Simulation summary

According to r2SCAN meta-GGA, tetragonal molybdenum disilicide (MoSi2) [I4/mmm] (C11b-type structure, tensile axis [110], uniaxial stress state) (remark: past the first instability in r2SCAN) has a separation of the molybdenum–silicon neighbours most extended by the load at 12.5% applied tensile strain of 2.847 angstrom, a separation of the molybdenum–silicon neighbours most extended by the load at 15% applied tensile strain of 2.897 angstrom, a separation of the molybdenum–silicon neighbours most extended by the load at 17.5% applied tensile strain of 2.948 angstrom, a separation of the molybdenum–silicon neighbours most extended by the load at 20% applied tensile strain of 3.000 angstrom, a separation of the molybdenum–silicon neighbours most extended by the load at 22.5% applied tensile strain of 3.051 angstrom and a separation of the molybdenum–silicon neighbours most extended by the load at 25% applied tensile strain of 3.102 angstrom. According to r2SCAN ΔSCF on r2SCAN+rVV10 geometries, a surface O atom (bonded to Hf, and to Zr of the adsorbate; accepting an H bond from O; level with the adsorbate-free surface's top heavy atom) beside the adsorbed product of the step O-H* + Zr(NMe2)4 → O-Zr(NMe2)3* + HNMe2 on OH-terminated m-HfO2(-111) (terminal OH: 2.3 nm⁻², bridging OH: 2.3 nm⁻²) (adsorbate coverage of 0.76 per nm²) (remark: its lab check passed, but had no case like this; the product may have lower forms) has an O 1s BE (vs. E_vac of the adsorbate-free surface, one-point calibration to experiment) of 534.94 eV, an oxygen 1s core-electron binding energy shift (ΔCEBE) from the same level in the substrate of -0.26 eV, an initial-state contribution to the O 1s core-level shift relative to the substrate peak of -0.21 eV and a screening component of the substrate-referenced oxygen 1s binding-energy shift of -0.05 eV. At the rev-vdW-DF2 level, adsorbed BH2N(CH3)2 on Mo(110) (remark: this method missed its lab check on binding energies) shows a ΔG_ads (harmonic approximation, 200 °C, 10 Pa) of -1.17 eV, a ΔG_ads (harmonic approximation, 300 °C, 10 Pa) of -0.89 eV and a ΔG_ads (harmonic approximation, 400 °C, 10 Pa) of -0.61 eV. At the DFT-LDA level, monoclinic Hf0.5Zr0.5O2 (P21/c) containing Nb substituents at 12.5% of cation sites, with charge neutrality kept by cation vacancies at 3.12% of cation sites (relaxed lattice parameters and positions (zero stress), one Zr14Hf13Nb4O64 SQS, no configurational averaging) shows an average clamped static dielectric constant of 19.5, a minimum principal value of the static relative permittivity tensor at fixed strain of 16.0, an intermediate principal component of the static permittivity tensor (clamped) of 20.5 and a largest principal static dielectric constant at fixed strain of 22.0. At the r2SCAN-D4//ωB97X-D3(BJ) level, the gas-phase ion-pair formation e⁻ + AlEtCl → AlEt⁺ + Cl⁻ + e⁻ (remark: not checked against measurements) shows a thermochemical threshold E_th(0 K) of 7.69 eV. At the r2SCAN+rVV10 level, cation-codoped polar orthorhombic HfO2 containing Ba (6.25% of cation sites) and Mo (6.25% of cation sites) (relaxed lattice parameters and positions (zero stress), one Hf28Ba2Mo2O64 SQS, no configurational averaging) shows an average Bader charge per Ba atom of 1.55 e, an average Bader charge per Hf atom of 2.72 e, an average Bader charge per Mo atom of 2.83 e and an average Bader charge per O atom of -1.33 e. At the HSE06 hybrid DFT level, S_O in monoclinic IGZO (InGaZnO4) [P2/m] (ordered cation arrangement, O site bonded to 3 In and 1 Zn at 2.12 Å on average, net magnetization 0 μB (q = +4), 1 μB (q = +3)) (remark: it has rearranged away from the named sites; one charge is never the lowest (negative U); an unsure charge correction; from an extrapolated curve; such values missed their lab check) shows a Franck–Condon shift d_FC in charge state +3, from the geometry of charge state +4 of 1.90 eV and an electron–phonon coupling strength (Huang–Rhys factor) in charge state +3, from the geometry of charge state +4 of 85. According to PBE0-D3(BJ), the gas-phase reaction Se(nPr)Cl → SeCl + nPr has a BDE at 298 K of 253.9 kJ/mol and a reaction entropy change at 298 K, 1 bar of 170 J/(mol K). According to r2SCAN meta-GGA, As_Ba in rhombohedral barium titanate has a d_min(As–O), q = +3 of 1.77 angstrom, a Δr(As) from the lattice site, q = +3 of 1.42 angstrom, a d_min(As–O), q = +1 of 1.84 angstrom and a Δr(As) from the lattice site, q = +1 of 1.00 angstrom. At the rev-vdW-DF2//r2SCAN+rVV10 level, the reaction O-H* + Si2Cl6 → O-Si(SiCl3)Cl2* + HCl on methylated amorphous SiO2 (a model of SiOCH), with 2.8 Si-CH3 and 1.4 OH per nm² (1.45 nm² cell) (remark: r2SCAN+rVV10 missed its lab check on barriers; one patch of a glass that a learned potential made; the slab may have a lower form) shows a barrier height measured from the adsorbed state of 0.84 eV and a TS energy relative to separated reactants of 0.34 eV. According to GGA-PBEsol, Y,Sc-codoped t-ZrO2 (P42/nmc) with 3.12% Y and 3.12% Sc on the cation sublattice and 1.56% of O sites vacant for charge compensation (relaxed lattice parameters and positions (zero stress), one Zr30YScO63 SQS, no configurational averaging) (remark: the same calculation in r2SCAN+rVV10 missed its lab check) has an average clamped static dielectric constant of 47.3, a minimum principal value of the static relative permittivity tensor at fixed strain of 21.2, an intermediate principal component of the static permittivity tensor (clamped) of 56.5 and a largest principal static dielectric constant at fixed strain of 64.1. According to PBE0-D3(BJ), the gas-phase reaction BiI3 → BiI2 + I has a Bi-I bond distance to the departing ligand in the reactant complex of 2.794 angstrom, a Wiberg-Mayer bond order to the leaving group (total) of 0.95, a relaxed force constant of the bond that breaks of 135 N/m, a q_Bader(LG), reactant (LG = leaving group) of -0.35 e and a vertical electronic dissociation energy (unrelaxed fragments) of 234 kJ/mol. At the r2SCAN meta-GGA level, Cr_Si in 4H-silicon carbide (Si(k) site, total magnetization 3 μ_B (q = -1) and 4 μ_B (q = -2)) (remark: one charge would lose its carrier to a band; such barriers missed their lab check, and real ones can be far lower) shows an E_b,n (classical, CC diagram, q = -1 before capture) of 0.16 eV and a Marcus-theory energy barrier to electron capture, initial charge -1 of 0.16 eV. According to PBE0-D3(BJ)//ωB97X-D3(BJ), e + MoH(CO)2 → H + Mo(CO)2+ + 2e (dissociative ionization, gas phase) (remark: not checked against measurements) has a thermochemical threshold E_th(0 K) of 9.77 eV. According to B3LYP-D4/C-PCM, the first transition state in the aqueous cleavage of the Si-Si bond of SiH-Si at a corner of a ten-atom cage cut from silicon and capped with H, as on a (111) face (a cluster model of silicon) by HF2⁻ (3 further explicit waters, etchant at 1 mol/L, associative path; at this point: Si-F forms and 2 H transfers) has a Si-Si bond distance (bond to the leaving group) of 2.344 angstrom, an imag. freq. (abs. value) of 154 cm-1, a Si-F distance (forming bond) of 2.152 angstrom and an angle between the incoming and leaving groups at the reaction center of 85 degrees. According to PBEsol + Boltzmann transport with a constant mean free path, cubic LuRh3C [Pm-3m] (r2SCAN-relaxed structure) (remark: the same calculation in r2SCAN missed its lab check; the mean Hall coefficient's sign depends on the scattering that is assumed) has a low-field ordinary Hall constant at 295 K (positive if hole-like) of -13.7 ×10⁻¹⁰ m³/C. According to HSE06 hybrid DFT, vanadium at an interstitial site in diamond-cubic germanium (in the lowest-energy configuration along its migration path) (remark: the same calculation in r2SCAN missed its lab check) has a trace of the relaxation volume tensor for q = +2, E_F at the VBM of 14.3 Å³ and a charge-state +2 relaxation volume, Fermi level pinned to the conduction band edge of 30.5 Å³. According to rev-vdW-DF2, Ru(Me-amd)2(CO) adsorbed on Ru(0001) (Me-amd: N,N'-dimethylacetamidinate) has an intramolecular Ru–C bond length of the adsorbed species of 1.86 angstrom and an intramolecular C–O bond length of the adsorbed species of 1.17 angstrom. At the r2SCAN meta-GGA level, C_i in beta-gallium oxide (charge +4, Cs symmetry, local vibrational mode: the 3rd highest of 4 found about its light atoms, mostly of atoms other than the defect's C) (remark: its lab check passed, but had no case like this; further local modes may be missing) shows an ω_harm of 1052 cm-1. According to HSE06 on r2SCAN geometries, GaAs (F-43m) with Ge on 6.25% of the As sites (1.4×10²¹ cm⁻³) (periodic array of neutral dopants, at the undoped r2SCAN lattice, no spin-orbit coupling) (remark: not checked against measurements) has a number of mobile holes per impurity atom of 1 and a calculated undoped host band gap of 1.300 eV. At the B2GP-PLYP-D3(BJ)//ωB97X-D3(BJ) level, gaseous Se(NH2)2 (name: diamidoselenium) (remark: not checked against measurements; the ion is at best metastable) shows a vertical electron detachment energy of the anion of 1.30 eV. At the r2SCAN meta-GGA level, zirconium-doped In2O3 (Ia-3) with [Zr_In] = 1.9×10²¹ cm⁻³ (6.25% of that sublattice) (periodic array of neutral dopants, site beside 6 O, at the undoped r2SCAN lattice, a competing form, moved to the site beside 6 O, site symmetry -3) (remark: not checked against measurements) shows an energy relative to the preferred form with site symmetry 2 of 0.22 eV, an average distance from Zr to its nearest neighbors of 2.115 angstrom and a displacement of the Zr atom from its ideal lattice site of 0.00 angstrom. At the optB86b-vdW on r2SCAN geometries level, Cu diffusing by the vacancy mechanism in trigonal ditungsten carbide (W2C) [P-31m] (substitutional on the W site, paired with V_W) (remark: the same calculation in r2SCAN missed its lab check) shows a diffusion activation energy at constant vacancy concentration of 2.59 eV. According to rev-vdW-DF2//r2SCAN+rVV10, the reaction Y(hfac)* + F* + Hhfac(g) → Y(hfac)2* + HF(g) at a top Y atom (originally bonded to 3 O and 3 F) on fluorinated bixbyite Y2O3(111), with 3.1 F per nm² (1.94 nm² cell) (remark: not checked against measurements; a state may be metastable) has a reaction energy for uptake of the ligand of -0.04 eV. At the RPBE level, diffusion of the Si vacancy along the coincidence interface of tetragonal MoSi2(110) with Ru(0001) (7:19 surface cells in registry, relative rotation 4.2°, ruthenium strained by 1.6% and 1.3%) (remark: the same calculation in r2SCAN missed its lab check; an idealized interface) shows a defect segregation energy with respect to bulk MoSi2 (negative = bound) of -1.13 eV. According to ωB97M-V//ωB97X-D3(BJ), removal of one neutral iodine atom from gaseous GeCl2I2⁻ to leave GeCl2I⁻ (remark: not checked against measurements) has a dissociation energy (T = 0 K) of 0.95 eV. At the r2SCAN meta-GGA level, ZrSb2 [Pnnm] (r2SCAN structure, axes c < a < b) shows a v_F (Fermi-surface average) of 4.17 ×10⁵ m/s. According to r2SCAN meta-GGA, (110) cleavage of cubic platinum dialuminide (PtAl2) [Fm-3m] (CaF2-type) (remark: this method missed its lab check; leaves out plastic flow and lattice trapping) has a lowest mode-I Griffith critical stress intensity K_G among all crack-front directions of 0.63 MPa m^0.5 and an ideally brittle (Griffith) mode I toughness, maximised over crack front orientation of 0.65 MPa m^0.5. At the harmonic transition-state theory on r2SCAN+rVV10//rev-vdW-DF2 level, the reaction MoO(NH2)Cl3* → MoO(HCl)(NH)Cl2* on Mo/N-terminated β-Mo2N(001) (remark: the same calculation in rev-vdW-DF2 missed its lab check on barriers; only an estimate, as no saddle converged) shows a log10 k_f(200 °C) in s⁻¹ of -1.6, a log10 k_f(300 °C) in s⁻¹ of 1.0, a log10 k_f(400 °C) in s⁻¹ of 2.9 and a log10 k_r (s⁻¹) for the reverse reaction at 300 °C of 11.4. At the harmonic transition-state theory on RPBE//rev-vdW-DF2 level, the reaction Ti(CH3CH(CH3)O)2(NH3)* → Ti(CH3CH(CH3)O)2* + NH3* on N/Ti-terminated TiN(100) shows a log10 k_f(200 °C) in s⁻¹ of 4.5, a log10 k_f(300 °C) in s⁻¹ of 5.9, a log10 k_f(400 °C) in s⁻¹ of 6.8 and a log10(k_rev/s⁻¹) at 300 °C, per site at unit coverages of 6.5. At the RPBE level, H (interstitial) at the MoSi2(110)∥SiC(111) coincidence interface (tetragonal MoSi2, Si-terminated 3C-SiC) (one impurity atom per 0.71 nm², near-coincidence match of 4:9 surface cells, in-plane rotation 0.1°, misfit accommodated by straining SiC -2% and -2.3%) (remark: the same calculation in r2SCAN missed its lab check; an idealized interface, with no sites tried inside the SiC) shows a Rice-Wang change in cleavage work per impurity atom (negative when embrittling), impurity left on the MoSi2 side of the cleaved interface of -0.21 eV. According to r2SCAN with HSE06 band edges, Ti_Cu in cubic cuprous oxide (Cu2O) [Pn-3m] (remark: this method missed its lab check on levels) has a ZPL of the conduction-band-to-defect transition (initial charge state +2) of 1.20 eV, a structural relaxation energy after a defect of charge +2 captures an electron of 0.10 eV and a FWHM at 300 K of the luminescence from electron capture by a centre of charge +2 of 0.17 eV.